Simulation summary

crystal  space group  system  functional  aluminum-27 nuclear quadrupole coupling eQV_zz/h [MHz]  Voronoi spin population of the atom [electrons]
α-Al2O3  R-3c  vanadium (V, which isn't a vacancy) on Al's site, charge -1, spin 3/2, about C3 symmetry, nucleus: Al with 6 O at 1.84 to 2.01 Å, 2.78 Å from the atom with the most spin, mean of 3 alike  r2SCAN on HSE06 geometries  1.61  0.005
AlN  -  Ca–Zn defect pair (CaAl–ZnAl), charge 0, spin 1, about C1 symmetry, nucleus: Al with 4 N at 1.86 to 1.89 Å, 3.99 Å from the atom with the most spin  r2SCAN on HSE06 geometries  -3.42  -0.003